Computed values

When the protonolysis reaction MoO₂I₂(g) + N₂H₄(g) → MoO₂(NH₂NH)I(g) + HI(g) is calculated with ωB97M-V//ωB97X-D3(BJ) (remark: this method missed its lab check on activation energies), the relative enthalpy ΔH of the singlet TS in step 2 of 2 at 298 K (separated reactants as zero) is -2.7 kJ/mol.
We ran ωB97M-V/C-PCM//B3LYP-D4 on the aqueous cleavage of the Si-N bond of Si(NHSiH3)3-NH2 (a cluster model of silicon nitride) by water (helped by NH4⁺) (3 additional explicit water molecules, 1 M etchant, associative mechanism) (remark: this method missed its lab check; the change with temperature is unreliable; the vibrations don't confirm a saddle; ωB97M-V's Si-N barriers are far below those from measured etch rates) and found that its log10 of the Eyring rate constant per bond (s⁻¹) at 80 °C and 1 M etchant is 1.8.
We ran ωB97X-D3(BJ) on gaseous TiF3(OH)⁺ (doublet, cation of: trifluoro(hydroxo)titanium) and found that its Hirshfeld partial charge on titanium is 1.01 e, its Hirshfeld charge on each F atom is -0.13 e, its total Hirshfeld charge on the hydroxido ligand is 0.37 e, its Hirshfeld spin on Ti is 0.02, its Hirshfeld spin on each F is 0.01 and its integrated spin density on the OH ligand (Hirshfeld partitioning) is 0.96.
We ran rev-vdW-DF2 on the reaction Pt(CH₃)₃* → Pt(CH₃)₂* + CH₃* on Si-terminated PtSi(011) (axes b < a < c) (remark: this method puts whole depositions too far uphill; a pose with a barely broken bond is lower) and found that its reaction energy with each species adsorbed separately is -1.58 eV.
We ran HSE06 on r²SCAN+rVV10 geometries on a single layer of SnS-type SnSe (relaxed from a polar initial structure) (remark: not checked against measurements) and found that its valence band maximum relative to the vacuum above (at 0.78 of the way from Γ to X) is -4.744 eV and its conduction band edge E_c at 0.84 of the Γ–Y distance from the zone center, relative to the vacuum level on the upper side is -3.134 eV.
When gadolinium-doped Hf₀.₅Zr₀.₅O₂ in the polar Pca2_1 phase, Gd on 6.25% of cation sites with compensating V_O on 1.56% of O sites ((001)-oriented film at 0% epitaxial strain, biaxial, one Hf₁₅Zr₁₅Gd₂O₆₃ special quasirandom structure, uniform switching in which polar layers become spacers and vice versa) is calculated with r²SCAN+rVV10 (remark: not checked against measurements), the activation barrier for ferroelectric switching is 50.6 meV per formula unit, the energy difference between the reversed and initial states at fixed dopant positions is 19.5 meV per formula unit and the half the switched polarization along c is 48.5 μC cm⁻².
When the band of the bend of GeH bonded to three Si (2 modes per cell) at the reacting site after the step SiH2Cl2(g) → SiHCl2* + H* (at neighbouring atoms of two dimers in one row (bare Ge and bare Ge)) on clean Si(001)-2×1 (2.4 nm² cell) is calculated with rev-vdW-DF2 (remark: not checked against measurements; the product may have lower forms), the IR band intensity per simulation cell (electric field along the surface normal) is 0.1 km/mol.
When polar Pca2₁ orthorhombic Hf₀.₅Zr₀.₅O₂ (0 GPa, Hf₁₆Zr₁₆O₆₄ quasirandom supercell, single configuration) is calculated with r²SCAN+rVV10, the effective coordination number of hafnium is 6.8, the average bond distance of Hf to its bonded neighbors is 2.133 Å, the effective coordination number of zirconium is 6.8, the average bond distance of Zr to its bonded neighbors is 2.145 Å, the effective coordination number of oxygen is 3.4 and the average bond distance of O to its bonded neighbors is 2.138 Å.